DFT results

We ran r2SCAN on an O atom (bonded to 2 In and 1 Ga at 1.85 to 2.16 Å) in amorphous indium gallium zinc oxide with an atomic ratio of In:Ga:Zn = 2:2:1 (quenched structure 2, no defects) (remark: such values missed their lab check; a learned potential made the glass) and found that its quadrupole coupling C_Q of ¹⁷O is 4.46 MHz and its field-gradient asymmetry η is 0.41.
When the reaction O-H* + Mo(PhEt)2 → O-Mo(PhEt)(PhEt·H)* (Mo(PhEt)2 = bis(ethylbenzene)molybdenum) at a full inhibitor layer of ethanol (bound by EtOH + OH* → C2H5O* + H2O; 5.4 per nm²), less one molecule per cell, on amorphous Al2O3 with 7.2×10¹⁴ OH/cm² (at a gas pressure of 10 Pa, in a 1.11 nm² simulation cell) is calculated with transition-state theory on optB88-vdW//r2SCAN+rVV10 (remark: not checked against measurements; a spectator ligand has slipped on or left its metal; an unconfirmed saddle; crowded by its periodic images; one patch of a glass that a learned potential made; the product can fall back, so it assumes a further step that takes 1 s; the slab has a lower form; with estimated vibrations), the log10 of the net rate per site in s⁻¹, ignoring competing reactions (150 °C) is -30.0, the log10 of the net rate per site in s⁻¹, ignoring competing reactions (250 °C) is -27.2 and the log10 of the net rate per site in s⁻¹, ignoring competing reactions (350 °C) is -25.4.
We ran r2SCAN on r2SCAN+rVV10 geometries on one Ne atom in SiO2 in non-crystalline form (lowest-energy interstitial site of one cell, centre 2.82 Å from the nearest pristine host atom, shortest contact with the host Ne···O 2.84 Å) (remark: not checked against measurements; a learned potential made the glass) and found that its solution energy (from the free gas, negative if bound) is -0.04 eV.
When rhenium replacing zirconium (Re_Zr) in monoclinic ZrO2 (space group P2_1/c) (μ_tot(q = -1) = 2 μB, μ_tot(q = -2) = 1 μB, q = -1 in a metastable atomic configuration) is calculated with HSE06 (remark: one charge is never the lowest (negative U); the spin is unsure; the host also self-traps holes; such values missed their lab check), the emission width at 0 K (hole capture at charge -2) is 0.48 eV.
When AlHF2 adsorbed on Ru(0001) is calculated with RPBE//rev-vdW-DF2 (remark: the same calculation in rev-vdW-DF2 missed its lab check on binding energies), the harmonic free energy of adsorption at 10 Pa (200 °C) is -0.52 eV, the harmonic free energy of adsorption at 10 Pa (300 °C) is -0.27 eV and the harmonic free energy of adsorption at 10 Pa (400 °C) is -0.03 eV.
We ran r2SCAN+rVV10 on NO on a fluorinated monoclinic HfO2(001) slab with 7.6 F in bridging sites per nm² (0.95 intact molecules per nm²) (remark: one of several forms of this termination; the surface is metastable, as it has a lower form) and found that its deformation energy of the surface is 0.05 eV, its deformation energy of the adsorbate is 0.00 eV, its interaction energy of the deformed adsorbate and surface is -0.67 eV, its nonlocal dispersion term of the adsorption energy is -0.16 eV, its zero-point energy change on adsorption is 0.05 eV and its highest harmonic wavenumber of the adsorbate is 1960 cm-1.
When a manganese interstitial (Mn_i) in w-AlN is calculated with HSE06 (remark: a lower state may be missing; this method missed its lab check on levels), the emission width at 300 K (hole capture at charge -1) is 0.59 eV.
When the gas-phase reaction HfCl3(O2CH) → HfHCl3 + CO2 is calculated with PBE0-D3(BJ) (remark: not checked against measurements; the saddle lies below the separated products), the activation enthalpy at 298 K (one step) is 171.0 kJ/mol and the activation entropy at 298 K and 1 bar (one step) is -2 J/(mol K).
When an O atom (bonded to 2 In and 1 Ga at 1.86 to 2.08 Å) in melt-quenched amorphous InGaZnO4 (quench rate 3 K/ps) (quenched structure 7, no defects) is calculated with r2SCAN with semicore states (remark: such values missed their lab check; a learned potential made the glass), the quadrupole coupling C_Q of ¹⁷O is 4.73 MHz.
When the surface step CH3C(CH)CH2* + O* → CH3C(CH)CH* + OH* on the (110) face of molybdenum is calculated with optB88-vdW//rev-vdW-DF2 (remark: not checked against measurements), the reaction energy (each species adsorbed separately) is 0.69 eV.
When a vacancy of Si next to interstitial H in diamond cubic Si (space group Fd-3m) (net spin 1 μB at charge 0 and 2 μB at charge -1) is calculated with HSE06 (remark: the spin is unsure; such energies were too low in their lab check), the vertical emission energy if radiative (electron capture at charge 0) is 0.10 eV, the vertical photoionization energy (electron release from charge -1) is 0.58 eV, the vertical emission energy if radiative (hole capture at charge -1) is 0.56 eV and the vertical photoionization energy (hole release from charge 0) is 1.04 eV.
We ran HSE06 on r2SCAN geometries on an O atom (bonded to 1 In and 2 Ga at 1.86 to 2.11 Å) (the lower in coupling of 2 such) in amorphous indium gallium zinc oxide with an atomic ratio of In:Ga:Zn = 1:4:1 (quenched structure 1, no defects) (remark: such values missed their lab check; a learned potential made the glass) and found that its quadrupole coupling C_Q of ¹⁷O is 3.96 MHz.
When surface-bound AlH2(hfacac) on Cu(111) (hfac: hexafluoroacetylacetonate) is calculated with r2SCAN+rVV10//rev-vdW-DF2 (remark: the same calculation in rev-vdW-DF2 missed its lab check; a bond is so stretched that an adsorbate may be little more than its pieces), the adsorption energy (negative if bound) is -1.90 eV and the formation energy (against Al(s), H2O(g), CH4(g), HF(g) and H2(g)) is 7.68 eV.
When breaking of the Si–O bond in the SiO2 model compound Si(OH)F2-OSiH3 by the HO2⁻ ion (its O–O bond remaining unbroken) under aqueous conditions (3 additional explicit waters, etchant concentration 1 mol/L, associative mechanism, alternative to the lowest-energy path located) is calculated with LC-ωPBE-D3(BJ)/SMD//B3LYP-D4 (remark: this method missed its lab check), the Gibbs energy barrier at 25 °C (largest rise from the reactants or any minimum reached first) is 86.5 kJ/mol.
When an O atom (bonded to 2 Ga and 1 Zn at 1.83 to 1.93 Å) in amorphous indium gallium zinc oxide with an atomic ratio of In:Ga:Zn = 2:1:1 (quenched structure 6, no defects) is calculated with HSE06 on r2SCAN geometries (remark: such values missed their lab check; a learned potential made the glass), the quadrupole coupling C_Q of ¹⁷O is 6.70 MHz.
We ran scalar-relativistic r2SCAN on a single gas-phase pair of neutral Co and La atoms (lowest state found, E_int/V_nn, with V_nn the nuclear repulsion energy) (remark: not checked against measurements; r2SCAN's free Co atom has a configuration that isn't the lowest in CCSD(T); r2SCAN's free La atom has a configuration that isn't the lowest in CCSD(T)) and found that its screening function (1 Å apart) is 0.00598, its screening function (1.1 Å apart) is 0.00382, its screening function (1.2 Å apart) is 0.00240, its screening function (1.3 Å apart) is 0.00144, its screening function (1.4 Å apart) is 0.000790 and its screening function (1.5 Å apart) is 0.000343.
We ran r2SCAN on a germanium dangling bond back-bonded to three oxygen atoms near the interface of GeO2 with Ge(001) (3.6 Å from interface 2 on the amorphous GeO2 side) (remark: one site in one model; one charge is only metastable; the same calculation in HSE06 missed its lab check) and found that its transition level above valence band of Ge (0/-1) is 0.34 eV.
We ran ωB97M-V//ωB97X-D3(BJ) on gaseous TiF3(NMe2) (name: (dimethylamido)trifluorotitanium) and found that its change in the cation's energy on relaxing from the neutral's geometry is -0.60 eV and its change in the anion's energy on relaxing from the neutral's geometry is -0.79 eV.
We ran PBEsol on polar orthorhombic (Pca21) HfO2 with Yb on 12.5% of the cation sites and compensating vacancies on 3.12% of the O sites (stress-free, one quasi-random Hf28Yb4O62 cell) (remark: not checked against measurements) and found that its mean optical permittivity is 4.98.
We ran r2SCAN+rVV10 on charge-compensated La/Gd co-doped polar orthorhombic HfO2 (Pca2_1) with La on 6.25% and Gd on 6.25% of cation sites and vacancies on 3.12% of O sites (fully relaxed Hf28La2Gd2O62 supercell, one special quasi-random structure) and found that its effective coordination number of O is 3.3 and its mean bond length of O is 2.139 Å.
When sodium replacing boron (Na_B) in c-BN (N_defect = 1e20 cm^-3, charge state -2, free-carrier scattering omitted) is calculated with HSE06 (partly with r2SCAN force constants) + T-matrix and Boltzmann transport (remark: the same calculation in r2SCAN missed its lab check on dopants that give free carriers), the mean phonon-defect scattering rate from the mass change alone (3 THz) is 0.021 ns⁻¹, the mean phonon-defect scattering rate from the mass change alone (4 THz) is 0.070 ns⁻¹, the mean phonon-defect scattering rate from the mass change alone (6 THz) is 0.42 ns⁻¹, the mean phonon-defect scattering rate from the mass change alone (8 THz) is 1.7 ns⁻¹, the mean phonon-defect scattering rate from the mass change alone (12 THz) is 21 ns⁻¹ and the mean phonon-defect scattering rate from the mass change alone (16 THz) is 61 ns⁻¹.
We ran r2SCAN+rVV10//rev-vdW-DF2 on *CH3N(CH2)CH2CH2N(CH3)CH3 → *CH3N(CH)CH2CH2N(CH3)CH3 + *H on the Al/Co-terminated CoAl(110) facet (remark: not checked against measurements; the slab's lower magnetic state isn't used) and found that its reaction energy (each species adsorbed separately) is -0.50 eV.
We ran HSE06 on r2SCAN geometries on a Ga atom (with a share of the trapped electrons; neighbours O at 1.80, 1.86 and 1.96 Å; nearest metal Ga at 2.47 Å; 1.45 Å from the defect) at an O vacancy (charge 0; the missing O was bonded to 3 Ga; nearest metals Ga at 1.4 Å, Ga at 1.7 Å, Ga at 2.1 Å, Ga at 3.5 Å and Ga at 3.5 Å) in amorphous indium gallium zinc oxide with an atomic ratio of In:Ga:Zn = 1:3:2 (remark: such values missed their lab check; a learned potential made the glass) and found that its quadrupole coupling C_Q of ⁷¹Ga is 21.2 MHz and its field-gradient asymmetry η is 0.58.
We ran r2SCAN on Si (Fd-3m) with As on 1.85% of the Si sites (9.2×10²⁰ cm⁻³) (periodic array of neutral dopants, at the undoped r2SCAN lattice) (remark: the same calculation in HSE06 missed its lab check) and found that its change from spin-orbit coupling in the optical effective mass (undoped host with as many electrons in rigid bands) is 0.0 %.